Calculations on Co substituting for Cu at the (112)[1-10] symmetric tilt grain boundary in θ-CuAl2 (one solute atom per 0.83 nm²) with PBEsol (remark: not checked against measurements) yield a solute segregation energy to the energetically preferred site from a substitutional site in bulk CuAl<sub>2</sub> (negative if bound) of -0.52 eV.